DFT results

Q: What does PBEsol+D3(BJ) give for AgF6GaRb (No. 5) (remark: doubtful: it includes the strain energy of another functional's geometry)?
A: The ΔEf is -2.13 eV/atom.

Task: estimate the r2SCAN+SOC result for Ag2BeS4Si (No. 82).
Answer: ΔEf -0.68 eV/atom

Q: What does HSE06 give for AlAs2Ga5Sb4 (No. 156)?
A: The ΔEf is -0.17 eV/atom.

Task: estimate the r2SCAN+SOC result for GaGeSb (No. 164).
Answer: ΔEf -0.07 eV/atom

Q: What does AM05 give for LaYRhPd (Amm2) (remark: doubtful: it includes the strain energy of another functional's geometry)?
A: The ΔEf is -0.73 eV/atom.

Q: What does LAK give for YSbO3 (R3m)?
A: The ΔEf is -2.73 eV/atom.

Task: estimate the r2SCAN result for Ag5F8In (No. 12).
Answer: ΔEf -1.60 eV/atom

Task: estimate the PET-OMat-S (machine-learned potential) result for AsB3PSb (No. 8).
Answer: ΔEf 0.05 eV/atom

Task: estimate the rSCAN result for Rh2Zr (No. 227) (remark: doubtful: it includes the strain energy of another functional's geometry).
Answer: ΔEf -0.65 eV/atom

Task: estimate the r2SCAN result for BO4Ta (No. 141).
Answer: ΔEf -2.93 eV/atom

Task: estimate the r2SCAN+SOC result for AgAu2CuSc2 (No. 139).
Answer: ΔEf -0.61 eV/atom

Task: estimate the rVV10 result for Ge3S3SnTe (No. 6).
Answer: ΔEf -0.33 eV/atom

Task: estimate the r2SCAN result for Co5Ge4NiPt2 (No. 42) (remark: doubtful).
Answer: ΔEf -0.09 eV/atom

Task: estimate the rVV10 result for LaPtI (P-3m1).
Answer: ΔEf -1.49 eV/atom

Task: estimate the PBEsol result for AlAuZr (No. 186).
Answer: ΔEf -0.68 eV/atom

Task: estimate the MS-PBEl result for CMgZr3 (No. 221).
Answer: ΔEf -0.38 eV/atom

Q: What does r2SCAN give for Ba5Se2SrTe4 (No. 12)?
A: The ΔEf is -2.18 eV/atom.

Q: What does r2SCAN give for HfZrO4 (HZO) (No. 7)?
A: The ΔEf is -3.77 eV/atom.

Q: What does HSE06+D3(BJ) give for GeSnS2Se2 (Cm)?
A: The ΔEf is -0.39 eV/atom.

Q: What does HSE06 give for Ti2VIr2CuGa2 (P-4m2)?
A: The ΔEf is -0.83 eV/atom.

Q: What does PBEsol+D3(BJ) give for Al3CaCu2 (No. 191) (remark: doubtful: it includes the strain energy of another functional's geometry)?
A: The ΔEf is -0.31 eV/atom.

Q: What does HSE06 give for Ba2Ag2In (Immm)?
A: The ΔEf is -0.35 eV/atom.

Q: What does MACE-MPA-0 (machine-learned potential) give for AsBi2In5P2 (No. 160)?
A: The ΔEf is -0.08 eV/atom.

Q: What does PBEsol+D3(BJ) give for Br2Cl3IRb2S (No. 42) (remark: doubtful: it includes the strain energy of another functional's geometry)?
A: The ΔEf is -1.17 eV/atom.

Q: What does RPA@r2SCAN give for NiAs-type vanadium monosulfide?
A: The ΔEf is -1.09 eV/atom.
In the lab, it shows a formation enthalpy of -188 kJ/mol, or -0.974 eV/atom (B8, 298 K).

Q: What does PET-MAD-S 1.6 (machine-learned potential) give for Y2PdAl6 (P-3m1)?
A: The ΔEf is -0.60 eV/atom.

Task: estimate the PET-OMat-S+D3(BJ) (machine-learned potential) result for SrAlSnH (P3m1).
Answer: ΔEf -0.49 eV/atom

Task: estimate the LDA result for LiRh2Si2 (No. 127).
Answer: ΔEf -0.82 eV/atom

Q: What does LDA give for MgPtScZn (No. 99)?
A: The ΔEf is -0.68 eV/atom.

Task: estimate the rSCAN result for Nb2PtV (No. 131) (remark: doubtful: it includes the strain energy of another functional's geometry).
Answer: ΔEf -0.38 eV/atom

Q: What does PBEsol give for Br6CsLiTe (No. 149)?
A: The ΔEf is -1.12 eV/atom.

Task: estimate the r2SCAN+rVV10 result for Ag4NiPdY6 (No. 12).
Answer: ΔEf -0.41 eV/atom